First-principles data

r²SCAN predicts that aluminium phosphate (Pnma) has an energy of formation of -2.79 eV per atom. Experiment gives AlPO4 (phase not stated) a formation enthalpy of -1733.8 kJ/mol, or -2.9949 eV/atom (single crystal, 298 K). r2SCAN+rVV10 gives LiBr (P63/mmc) an energy of formation of -1.73 eV per atom. In the lab, LiBr (cubic, Fm-3m) shows a formation enthalpy of -350 kJ/mol. r2SCAN+U gives Fe23O32 (C2/m) a density of 5.02 g/cm³ and an energy above competing phases of 13 meV/atom. r²SCAN gives Sr2YF7 (P-1) a volume of 14.4 Å³ per atom. r²SCAN gives yttrium zirconate(001) surface (P-1) an ionization potential of 6.01 eV. r²SCAN predicts that CoNi6Ga (P-6m2) has a shear modulus of 94 GPa and a Young's modulus of 246 GPa. r2SCAN+rVV10 predicts that ScBi3As4 (Pmn21) has a density of 7.90 g/cm³, an energy above competing phases of 95 meV/atom, a cohesive energy of 3.35 eV/atom and a states at Fermi level of 0.02 per eV per atom. r²SCAN predicts that Ba3La2Sb4 (P41) has a theoretical band gap of 0.71 eV. r²SCAN predicts that K4FeTe3 (P21/m) has a density of 3.02 g/cm³, an energy above competing phases of 25 meV/atom and a cohesive energy of 2.83 eV/atom. r²SCAN predicts that Al2WO6 (Pbcn) has a net moment of 0.00 μB per atom. r2SCAN+rVV10 predicts that KBa4Bi3O (I4/mcm) has an energy of formation of -1.49 eV per atom. r2SCAN+U+rVV10 predicts that cobalt oxyfluoride (Pmmn) has a volume of 9.7 Å³ per atom. the learned potential PET-OMATPES, at its own relaxed structure and not DFT's predicts that Mn2SnSiO6 (Pnma) has a volume in a learned potential, at its own relaxed structure of 12.39 Å³ per atom, a formation energy in a learned potential, at its own relaxed structures of -2.156 eV per atom and an energy above rivals in a learned potential, at its own relaxed structures of 107 meV per atom. r²SCAN predicts that Y3B (P6322) has an energy of formation of -0.03 eV per atom. r²SCAN gives Mn4Co4Ni (P-3m1) a density of 7.70 g/cm³, an energy above competing phases of 226 meV/atom, a cohesive energy of 4.04 eV/atom and a states at Fermi level of 0.59 per eV per atom. r²SCAN predicts that Ba3H4 (P63/mcm) (remark: the magnetic order is undecided) has a net moment of 0.22 μB per atom. G0W0 from r2SCAN predicts that InAlN2 (Pna21) has a theoretical excess of the least direct gap over the band gap by G0W0, before the exciton of 0.00 eV. r2SCAN+U gives Mg2Pd3Ti2O12 (P2/m) an energy of formation of -1.86 eV per atom. HSE06 gives AsSe2 (P21) a theoretical least direct gap of 1.33 eV. rev-vdW-DF2 predicts that Cs3Sc3Ti2S10 (Cm) has a net moment of 0.00 μB per atom. r2SCAN+U gives LiMnF4 (C2/m) a shear modulus of 34 GPa and a Young's modulus of 88 GPa. r²SCAN gives Mg3B2N4 (I213) a density of 2.20 g/cm³, an energy above competing phases of 117 meV/atom and a cohesive energy of 5.08 eV/atom. r2SCAN+rVV10 gives TiAuP (P3) a volume of 16.3 Å³ per atom. r²SCAN predicts that Mn4N3(100) surface (I4/mmm) has a surface energy of 0.85 J/m². RPBE against the same mixture relaxed again gives TiCo3 (I4/mmm) (compare: mixture) an energy in RPBE above the mixture of its competing phases of 13 meV per atom. r²SCAN predicts that GaTiN (P4/mmm) (no spin) has an energy of formation of -1.13 eV per atom. r²SCAN predicts that Mg3GaN3 (Cc) has a density of 3.53 g/cm³, an energy above competing phases of 163 meV/atom and a cohesive energy of 3.87 eV/atom. diffusion Monte Carlo on cohesion (with LDA's fixed nodes, against r2SCAN) predicts that potassium hexafluorophosphate (R-3) has a correction by diffusion Monte Carlo to the cohesive energy of 0.05 eV per atom. r²SCAN gives GeSi3O8 (P3221) a shear modulus of 39 GPa and a Young's modulus of 90 GPa. r2SCAN+rVV10 gives AgMn2InTe4 (I-42m) a bulk modulus of 43 GPa. r²SCAN predicts that Mo2Mn4Al3C3 (Cmcm) has a density of 6.12 g/cm³, an energy above competing phases of 68 meV/atom, a cohesive energy of 4.98 eV/atom and a states at Fermi level of 0.55 per eV per atom. r²SCAN predicts that Ba2MgMn2Zn5Ge2As2 (I4/mmm) has a theoretical band gap of 0.00 eV.